tetragonal La5RhTe4 in P4/nmm was studied in r2SCAN+rVV10, where its bulk modulus equals 57 GPa.

rhombohedral HfN2Sn in R3m was studied in r2SCAN+rVV10, where its bulk modulus equals 63 GPa.

Within r2SCAN meta-GGA, tetragonal AlMg2NO2 in I4/mmm is found to have a bulk modulus of 197 GPa.

monoclinic CoNi7 in P21/m was studied in r2SCAN meta-GGA, where its bulk modulus equals 217 GPa.

hexagonal AuN4PdRe2 in P-6m2 was studied in r2SCAN meta-GGA, where its bulk modulus equals 282 GPa.

Within r2SCAN meta-GGA, monoclinic ordered Cs0.5Na0.5CaReO5 in P21/m is found to have a bulk modulus of 22 GPa.

Within r2SCAN meta-GGA, Mg2Ni3Pt in R-3m is found to have a bulk modulus of 147 GPa.

HfTi2TaNbC5 in Cm was studied in r2SCAN meta-GGA, where its bulk modulus equals 283 GPa.

Within r2SCAN meta-GGA, trigonal Al7Ba2BiZr2 in P-3m1 is found to have a bulk modulus of 44 GPa.

orthorhombic Li2O6TeTi in Pnn2 was studied in r2SCAN meta-GGA, where its bulk modulus equals 112 GPa.

orthorhombic FeO3Rb in Pnma was studied in r2SCAN meta-GGA, where its bulk modulus equals 26 GPa.

triclinic BeO48W12Y11 in P1 was studied in r2SCAN+U, where its bulk modulus equals 123 GPa.